| formula | case | functional | Sb–H distance (center to ligand) [Å] | min. Sb-N distance (centre to ligand) [Å] | max. central atom-ligand distance d(Sb-N) [Å] | narrowest H–Sb–N angle [degrees] | largest H–Sb–N bond angle [degrees] | N-Sb-N bond angle [degrees] |
|---|---|---|---|---|---|---|---|---|
| gaseous SbH(NHMe)2⁺ | doublet, cation of: hydridobis(methylamido)antimony | ωB97X-D3(BJ) | 1.704 | 1.944 | 2.188 | 85 | 96 | 95 |